DFT results

aqueous complex-formation reaction Cu(H₂O)₄⁺ + C₃H₃N₂⁻ = Cu(C₃H₄N₂)(OH)⁰ + 3 H₂O, ligand, in any protonation state: pyrazole by PBE0-D3(BJ)/SMD//B3LYP-D4 with no outer waters (remark: the same calculation in ωB97M-V/SMD missed its lab check; the method's mean absolute error on like measurements is 8.8 log units) -> log10 of the binding constant at 25 °C 20.5
CF₂O* → CF₂* + O* on Rh(111) by RPBE//rev-vdW-DF2 (remark: the reactant is unbound in this method, so this means little) -> activation barrier from the adsorbed reactant 0.96 eV
the bcc W(110) / Si-terminated fluorite NiSi2(111) junction, listed from the bottom up, matched at 15:8 surface cells, strained by up to 2%, each crystal's close-packed rows turned from the last one's by 5° by r2SCAN + Landauer transport (remark: this method missed its lab check on sharp joins of pure metals; an idealized interface) -> specific resistance 2.89 fΩ m², mean electron reflection probability (incident from the lower W) 73.0 %, mean electron reflection probability (incident from the upper NiSi2) 58.2 %, Landauer conductance per area 0.2268 ×10¹⁵ S/m²
V_O near the interfaces of SiO₂ on polar-terminated GaN, 5.8 Å into the amorphous SiO2 from interface 1, the Ga face, (0001), of GaN against SiO2, at a site bonded to 2 Si, Fermi level at the VBM of GaN, against O2 molecules by HISS (remark: one site in one model; not checked against measurements) -> formation energy (charge 0) 6.46 eV
α-quartz SiO₂, point defect Ir_{Si}, net spin 3 μB at charge 0 and 2 μB at charge -1, in a metastable form at charge -1 by HSE06 -> mass-weighted displacement ΔQ between the charge states (0/-1) 4.00 amu^½ Å, largest displacement of an atom between the charge states (0/-1) 0.51 Å
bare AlN(10-10), band of the symmetric Si-C stretch of CH3 bonded to Si (mixed with the skeletal bend at Al bonded to four N; one mode per cell) at the reacting site after the step SiMe3(NMe2) → SiMe3* + NMe2*, 0.9 nm² cell by rev-vdW-DF2 (remark: the product may have lower forms) -> mean length of the stretching bonds 1.879 Å
reaction H2* → 2 H* on Mo(110) precovered with 2.3 PhEt per nm², 1.75 nm² cell, PhEt: ethylbenzene by r2SCAN+rVV10//rev-vdW-DF2 (remark: the same calculation in rev-vdW-DF2 missed its lab check on clean surfaces' barriers; it may split as it lands) -> activation barrier from the adsorbed reactant 0.11 eV
an adlayer of atomic I on Si-terminated TiSi(210) (axes b < c < a), 0.97 nm² cell by r2SCAN+rVV10//rev-vdW-DF2 (remark: not checked against measurements) -> mean formation energy per adsorbate (8.2 per nm², against I2(g)) -1.22 eV
CuAl₂ (I4/mcm), freestanding 0.99 nm (110) film, 9 atomic layers, both faces Al-terminated and cut 1.35 Å above the next Al layer, with 4.9 F atoms/nm² adsorbed in an ordered layer on the top face by r2SCAN -> relaxed interlayer spacing (layers 1 and 2 from the top) 1.478 Å, relaxed interlayer spacing (layers 2 and 3 from the top) 0.616 Å, relaxed interlayer spacing (layers 3 and 4 from the top) 0.844 Å
F at the coherent interface of Ir(111) with Ru(0001), one solute atom per 0.77 nm², matched at 1:1 surface cells, rotated by 0°, Ru strained by 0.5% and 0.5% by PBEsol (remark: not checked against measurements; an idealized interface, with no sites tried inside the Ru) -> segregation energy from a substitutional site in bulk Ir (negative if bound) (most stable site) -0.30 eV
amorphous InGaZnO₄, Ga atom (bonded to 5 O; 3.27 Å from the defect) at an O vacancy holding two H (charge 0; as two H on metals; the missing O was bonded to 3 In and 1 Zn; nearest metals In at 2.1 Å, In at 2.3 Å, Zn at 2.3 Å, In at 2.4 Å and Zn at 2.9 Å) by r2SCAN (remark: such values missed their lab check; a learned potential made the glass; includes a lasting rearrangement of the glass) -> quadrupole coupling C_Q of ⁷¹Ga -21.2 MHz, field-gradient asymmetry η 0.46
gas-phase reaction Ge(dmp)2 → Ge(dmp) + dmp, dmp: 3-dimethylaminopropyl by CCSD(T)//PBE0-D3(BJ) (remark: not checked against measurements) -> bond dissociation enthalpy at 298 K 280.4 kJ/mol
In-Ga-Zn oxide (amorphous, 2:1:1 metal atomic ratio), O atom (bonded to 2 Ga and 1 Zn; 2.96 Å from the defect) at an O vacancy holding two H (charge +2; as one H on metal and a hydroxyl; the missing O was bonded to 2 Ga and 1 Zn; nearest metals Ga at 1.8 Å, Ga at 1.9 Å, Zn at 2.1 Å, Ga at 2.5 Å and Ga at 3.7 Å) by LAK on r2SCAN geometries (remark: such values missed their lab check; a learned potential made the glass) -> quadrupole coupling C_Q of ¹⁷O 4.47 MHz
amorphous SiCN:H with a hydrogen content of 21 at.% (simulation cell Si₄₆N₃₂C₂₆H₂₈), reaction Si-H + HF → Si-F + H2 of one molecule with one Si-H bond, at one 1.49 Å bond picked as typical, with the attacked Si bonded to H at 1.49, N at 1.81, C at 1.94 and C at 2.13 Å, and the leaving H to 1 Si by r2SCAN+rVV10 (remark: this method missed its lab check on reaction energies; the glass is a bond-switching model; this glass's gap and easiest reactions may be those of defects) -> reaction energy (from the free gas and the empty glass, with the by-product removed to the gas, negative if favourable) -1.52 eV
substitutional Rh on the Mo site in freestanding 2H-MoTe₂ monolayer by HSE06 (remark: a hybrid suits the metal reservoir poorly; not checked against measurements) -> formation energy when neutral (from fcc Rh and bcc Mo) 0.86 eV
Si(100)-(2×1) surface with every surface dimer terminated by one H per atom, etch step (*Ge)2(*SiH)SiF + HF(g) + H2O(g) → (*Ge)2SiF2 + *SiH2 + H2O(g) (HF breaking the Si-Si dimer bond, with H2O as the proton's relay; Ge in place of two of the site's Si neighbours), 1.18 nm² cell by ωB97M-V//r2SCAN+rVV10 (remark: r2SCAN+rVV10 missed its lab check on barriers) -> activation barrier (from the adsorbed state) 1.13 eV, transition-state energy (relative to the separated reactants) 0.36 eV, reverse barrier (from the adsorbed products) 2.25 eV
free-standing monolayer 1T-HfSe2 by G₀W₀@r2SCAN -> computed band gap 2.03 eV
amorphous HfO₂ surface with an OH density of 6.7 nm⁻², reaction O-H* + MoCl5 → O-MoCl4* + HCl at a full inhibitor layer of bis(dimethylamino)dimethylsilane (bound by SiMe2(NMe2)2 + H* → SiC4H12N* + C2H7N; 1.7 per nm²), 1.19 nm² cell, gas at 10 Pa by transition-state theory on r2SCAN+rVV10 (remark: not checked against measurements; from a constrained structure, not a true saddle; includes a rearrangement of the surface; one patch of a glass that a learned potential made; with estimated vibrations) -> log10 of the net rate per site in s⁻¹, ignoring competing reactions (250 °C) 2.1, log10 of the net rate per site in s⁻¹, ignoring competing reactions (400 °C) 1.6, log10 of the net rate per site in s⁻¹, ignoring competing reactions (550 °C) 1.1
elementary step CHCHCHCHC* → CHCHCHC* + CH* on RhAl(110) with mixed Al/Rh termination by rev-vdW-DF2 -> C-C distance in the transition state (breaking bond) 2.39 Å, magnitude of the transition state's imaginary frequency (rigid slab) 183 cm-1, net Bader charge on the adsorbate in the transition state -1.83 e, zero-point correction to the forward barrier -0.07 eV
a-SiO₂ with one OH per six Si and one extra Zn atom, charge +1, mean over cells' lowest sites by r2SCAN (remark: the glass is a bond-switching model) -> Bader charge of Zn 0.82 e, net spin moment 1 μB
GaAs (F4̄3m), ordered alloy with Mg substituting for 1 of 8 Ga atoms, neutral Ga7MgAs8 cell of symmetry F-43m, in tension along [111], other stresses relaxed by HSE06 on r2SCAN geometries (remark: on a coarse k-mesh that may miss the band edges) -> band gap (from the highest filled to the lowest empty level, so zero if the guest adds carriers, at r2SCAN's highest stress) 0.00 eV
reaction Ir(CH2CHCH2)(CO)3(g) + AlI3(g) + 1/2 H2(g) → IrAl(s) + CH3CHCH2(g) + 3 CO(g) + 3/2 I2(g) by rev-vdW-DF2 (remark: this method missed its lab check, putting depositions too far uphill) -> electronic reaction energy 2.27 eV, reaction free energy with each gas at 1 bar (200 °C) 0.24 eV, reaction free energy with each gas at 1 bar (300 °C) -0.17 eV, reaction free energy with each gas at 1 bar (400 °C) -0.56 eV
pair of neutral Sc and Rh atoms in vacuum, lowest electronic state found, spin-unrestricted by scalar-relativistic r2SCAN -> expectation value of S² (1.2 Å apart) 0.00, expectation value of S² (1.3 Å apart) 0.00, expectation value of S² (1.4 Å apart) 0.00, expectation value of S² (1.5 Å apart) 0.05, expectation value of S² (1.6 Å apart) 0.00, expectation value of S² (1.8 Å apart) 0.00
SiC (P6₃mc), Si knock-on, 4H polytype, on one of the polytype's inequivalent sites, bonded to 4 C, 192-atom cell at 0 K, kicked about 3° off the line of one of its bonds, towards that neighbour, 3° from pointing at a bonded neighbour, 109° from the c axis, on a line that passes 0.1 Å from the C atom 1.9 Å ahead by r2SCAN molecular dynamics (remark: not checked against measurements; from the kinematics of one head-on collision with a free atom) -> minimum Xe ion energy to give the threshold recoil (for any lasting damage) 37.2 eV, minimum electron energy to give the threshold recoil (for any lasting damage) 226 keV